| crystal | case | method | shortest Mo-O distance to the leaving ligand in the reactant [Å] | maximum Mo–O bond distance to the dissociating ligand in the undissociated reactant [Å] | total Mayer-Wiberg bond order to the leaving ligand | atoms-in-molecules (AIM) charge on the leaving ligand in the reactant [e] | electronic dissociation energy to unrelaxed fragments [kJ mol⁻¹] |
|---|---|---|---|---|---|---|---|
| the gas-phase reaction MoO2(acac)2 → MoO2(acac) + acac | acac: acetylacetonato | PBE0-D3(BJ) | 2.001 | 2.218 | 0.79 | -0.60 | 463 |